Task: estimate the DFT (PBEsol) result for Ba2LaRuS3O3 (Fmm2, no. 42) (remark: doubtful: the cell and its end members may not have kept one structure).
Answer: mixing energy relative to Ba2LaRuO6 and Ba2LaRuS6 in the Fm-3m structure 57.42 meV per atom